Rh4Sb3As (Pm, #6) by r²SCAN -> small-sphere absorption in water over the 400–700 nm range 13 μm²/μm³, small-sphere absorption in water over the 700–1350 nm range 5.0 μm²/μm³
HfCu3LiS4 (P-43m, #215) by r²SCAN -> formation energy per atom -0.9 eV/atom